Calculated properties

vapor-phase conversion of Ti(CH3)Cl3 and SiH2Cl2 into TiH(CH3)Cl2 and SiHCl3 by exchange of ligands
functional: PW6B95-D3(BJ)//ωB97X-D3(BJ)
remark: not checked against measurements
activation enthalpy at 298 K (from separated reactants, singlet path): 106.1 kJ/mol

gas-phase oxidative addition Ru(chd)(CO)2 + H2S → RuH(chd)(SH)(CO)2, chd: 1,3-cyclohexadiene
functional: PW6B95-D3(BJ)//ωB97X-D3(BJ)
remark: the same calculation in ωB97M-V missed its lab check on activation energies
activation enthalpy at 298 K (from separated reactants, singlet path): -22.5 kJ/mol

the gas-phase ligand exchange GeH3CH2CH3 + Zn(C2H5)2 → GeH2(CH2CH3)2 + ZnH(C2H5)
functional: r2SCAN-D4//ωB97X-D3(BJ)
remark: not checked against measurements
activation enthalpy at 298 K (from separated reactants, singlet path): 120.6 kJ/mol

bimolecular gas-phase insertion step SiHCl + SiH2I2 → SiH2ISiHClI
functional: r2SCAN-D4//ωB97X-D3(BJ)
remark: the same calculation in ωB97M-V missed its lab check on activation energies
activation enthalpy at 298 K (from separated reactants, singlet path): -41.2 kJ/mol

vapor-phase conversion of PtCl2(CO)2 and Ga(CH3)3 into Pt(CH3)Cl(CO)2 and Ga(CH3)2Cl by exchange of ligands
functional: PBE0-D3(BJ)//ωB97X-D3(BJ)
remark: not checked against measurements
activation enthalpy at 298 K (from separated reactants, singlet path): 27.9 kJ/mol

vapor-phase conversion of RhH(PF3)3 into RhH(SiH2Cl)Cl(PF3)3 via SiH2Cl2 oxidative addition
functional: PBE0-D3(BJ)//ωB97X-D3(BJ)
remark: the same calculation in ωB97M-V missed its lab check on activation energies
activation enthalpy at 298 K (from separated reactants, singlet path): 19.9 kJ/mol

gas-phase protolysis Ru(acac)2(CO)2 + HI → Ru(acac)I(CO)2 + Hacac, Hacac: acetylacetone (enol), acac: acetylacetonate
functional: ωB97M-V//ωB97X-D3(BJ) (ωB97X-V for some structures)
remark: this method missed its lab check on activation energies
activation enthalpy at 298 K (from separated reactants, singlet path): 49.3 kJ/mol

reaction of RhF6 with CH3OH to form Rh(CH3O)F5 and HF in the gas phase
functional: PW6B95-D3(BJ)//ωB97X-D3(BJ)
remark: the same calculation in ωB97M-V missed its lab check on activation energies; spin-contaminated; part of the path wasn't followed, so the barrier may be higher
activation enthalpy at 298 K (from separated reactants, doublet path): 28.3 kJ/mol

vapor-phase conversion of GeH3Cl and SiH4 into GeH4 and SiH3Cl by exchange of ligands
functional: PBE0-D3(BJ)//ωB97X-D3(BJ)
remark: not checked against measurements
activation enthalpy at 298 K (from separated reactants, singlet path): 169.5 kJ/mol

gas-phase abstraction Ru(Me-amd)2(CO)2 + CH3 → Ru(CH3NC(CH3)NCH2)(Me-amd)(CO)2 + CH4, Me-amd: N,N'-dimethylacetamidinate
functional: ωB97M-V//ωB97X-D3(BJ)
remark: this method missed its lab check on activation energies
activation enthalpy at 298 K (from separated reactants, doublet path): 30.3 kJ/mol

reaction of Ta(OH)F4 with H2O to form Ta(OH)2F3 and HF in the gas phase
functional: PBE0-D3(BJ)//ωB97X-D3(BJ)
remark: the same calculation in ωB97M-V missed its lab check on activation energies; the saddle lies below the separated products
activation enthalpy at 298 K (from separated reactants, singlet path): 9.1 kJ/mol

gas-phase reaction of the precursor Rh(hfac)(CO)2 with the co-reactant NH3, giving RhH(hfac)(NH2)(CO)2 by oxidative addition, hfac: hexafluoroacetylacetonate
functional: PW6B95-D3(BJ)//ωB97X-D3(BJ)
remark: the same calculation in ωB97M-V missed its lab check on activation energies
activation enthalpy at 298 K (from separated reactants, singlet path): 172.3 kJ/mol

vapor-phase conversion of SiBr4 and SiH(CH3)3 into SiHBr3 and SiBr(CH3)3 by exchange of ligands
functional: r2SCAN-D4//ωB97X-D3(BJ)
remark: not checked against measurements
activation enthalpy at 298 K (from separated reactants, singlet path): 152.1 kJ/mol

gas-phase silylation SiH(N(CH3)2)3 + Si2H6 → CH3N(CH3)SiH(SiH3)N(CH3)CH3 + SiH3N(CH3)2
functional: ωB97M-V//ωB97X-D3(BJ)
remark: not checked against measurements
activation enthalpy at 298 K (from separated reactants, singlet path): 159.8 kJ/mol

the gas-phase abstraction Mo((CH3)3CN)2(N(CH3)2)2 + CH3 → Mo(CH3C(CH2)(CH3)N)((CH3)3CN)(N(CH3)2)2 + CH4
functional: PBE0-D3(BJ)//ωB97X-D3(BJ)
remark: the same calculation in ωB97M-V missed its lab check on activation energies
activation enthalpy at 298 K (from separated reactants, doublet path): 34.3 kJ/mol

reaction of TaBr5 with CH3CH2OH to form Ta(CH3CH2O)Br4 and HBr in the gas phase
functional: PW6B95-D3(BJ)//ωB97X-D3(BJ)
remark: the same calculation in ωB97M-V missed its lab check on activation energies
activation enthalpy at 298 K (from separated reactants, singlet path): -9.9 kJ/mol

reaction of BCl2CH3 with HCl to form BCl3 and CH4 in the gas phase
functional: r2SCAN-D4//ωB97X-D3(BJ)
remark: the same calculation in ωB97M-V missed its lab check on activation energies
activation enthalpy at 298 K (from separated reactants, singlet path): 108.0 kJ/mol

reaction of WOF4 with HBr to form WOBrF3 and HF in the gas phase
functional: CCSD(T)//ωB97X-D3(BJ)
remark: the same calculation in ωB97M-V missed its lab check on activation energies; its basis overbinds saddles with such heavy atoms, so the barrier is probably too low
activation enthalpy at 298 K (from separated reactants, singlet path): 42.6 kJ/mol

reaction of RhF5I with HI to form RhF4I2 and HF in the gas phase
functional: PW6B95-D3(BJ)//ωB97X-D3(BJ)
remark: the same calculation in ωB97M-V missed its lab check on activation energies; spin-contaminated; a ground state's spin is unsure; a far lower saddle may exist
activation enthalpy at 298 K (from separated reactants, quartet path): -96.4 kJ/mol

gas-phase reaction Ru(C2H5)Cp(CO)2 + Si(OH)(NH2)3 → Ru(OSi(NH2)3)Cp(CO)2 + C2H6, second reactant: a molecular model of a silanol on nitride; surface modeled: silicon nitride
functional: r2SCAN-D4//ωB97X-D3(BJ)
remark: not checked against measurements; another of the model's groups binds in the highest saddle, which may lie too low
activation enthalpy at 298 K (from separated reactants, singlet path): 128.0 kJ/mol

reaction of Ta(CH3)3Cl2 with CH3OH to form Ta(CH3O)(CH3)2Cl2 and CH4 in the gas phase
functional: PBE0-D3(BJ)//ωB97X-D3(BJ)
remark: the same calculation in ωB97M-V missed its lab check on activation energies
activation enthalpy at 298 K (from separated reactants, singlet path): 25.0 kJ/mol

F + Ga(CH3)3 → HF + Ga(CH2)(CH3)2 (abstraction, gas phase)
functional: ωB97M-V//ωB97X-D3(BJ)
remark: this method missed its lab check on activation energies; the saddle lies below the separated products
activation enthalpy at 298 K (from separated reactants, doublet path): -152.7 kJ/mol

gas-phase protolysis Ti(CH3)2Cp2 + HCl → Ti(CH3)2CpCl + CpH
functional: r2SCAN-D4//ωB97X-D3(BJ)
remark: the same calculation in ωB97M-V missed its lab check on activation energies; a lower saddle may exist
activation enthalpy at 298 K (from separated reactants, singlet path): 116.8 kJ/mol

gas-phase reaction Nb((CH3)3CN)(N(CH3)2)3 + SiH2Cl2 ⟶ Nb(SiH2ClNC(CH3)3)(N(CH3)2)3Cl, an addition
functional: ωB97M-V//ωB97X-D3(BJ)
remark: not checked against measurements; a far lower saddle may exist
activation enthalpy at 298 K (from separated reactants, singlet path): -10.4 kJ/mol

the gas-phase oxidative addition Ir(acac)(cod) + CH3OH → IrH(CH3O)(acac)(cod), acac: acetylacetonate, cod: 1,5-cyclooctadiene
functional: PW6B95-D3(BJ)//ωB97X-D3(BJ)
remark: the same calculation in ωB97M-V missed its lab check on activation energies
activation enthalpy at 298 K (from separated reactants, singlet path): 137.7 kJ/mol

bimolecular gas-phase insertion step SiF2 + SiH(CH3)3 → CH3SiH(CH3)SiF2CH3
functional: CCSD(T)//ωB97X-D3(BJ)
remark: the same calculation in ωB97M-V missed its lab check on activation energies
activation enthalpy at 298 K (from separated reactants, singlet path): 132.9 kJ/mol

vapor-phase conversion of BBr3 and SiH(CH3)3 into BHBr2 and SiBr(CH3)3 by exchange of ligands
functional: PW6B95-D3(BJ)//ωB97X-D3(BJ)
remark: not checked against measurements
activation enthalpy at 298 K (from separated reactants, singlet path): 38.0 kJ/mol

gas-phase addition reaction of OsO4 with HBr giving OsO3(OH)Br
functional: r2SCAN-D4//ωB97X-D3(BJ)
remark: not checked against measurements
activation enthalpy at 298 K (from separated reactants, singlet path): 60.5 kJ/mol

gas-phase protolysis Pt(CH3)2CpF + HF → Pt(CH3)CpF2 + CH4
functional: ωB97M-V//ωB97X-D3(BJ)
remark: this method missed its lab check on activation energies; part of the path wasn't followed, so the barrier may be higher
activation enthalpy at 298 K (from separated reactants, singlet path): 151.6 kJ/mol

reaction of Rh(NH2)F5 with NH3 to form Rh(NH2)2F4 and HF in the gas phase
functional: r2SCAN-D4//ωB97X-D3(BJ)
remark: the same calculation in ωB97M-V missed its lab check on activation energies; spin-contaminated
activation enthalpy at 298 K (from separated reactants, doublet path): -7.6 kJ/mol

vapor-phase conversion of Mo(C2H5)Cl3 and Zn(C2H5)2 into Mo(C2H5)2Cl2 and Zn(C2H5)Cl by exchange of ligands
functional: PBE0-D3(BJ)//ωB97X-D3(BJ)
remark: not checked against measurements
activation enthalpy at 298 K (from separated reactants, triplet path): 2.8 kJ/mol

the gas-phase abstraction Cu(P(CH3)3)Cp + H → Cu(P(CH2)(CH3)2)Cp + H2
functional: PW6B95-D3(BJ)//ωB97X-D3(BJ)
remark: the same calculation in ωB97M-V missed its lab check on activation energies
activation enthalpy at 298 K (from separated reactants, doublet path): 24.2 kJ/mol